Simulation summary

At the r2SCAN meta-GGA level, PdGa$_5$ (space group P2$_1$/m) shows an EFG V$_{zz}$ (Pd) of 1.74 ×10²¹ V/m², a (V$_{xx}$ − V$_{yy}$)/V$_{zz}$ at the Pd site of 0.67, a magnitude of the Pd quadrupole coupling constant of 27.8 MHz and a highest nuclear quadrupole resonance frequency of palladium of 7.77 MHz.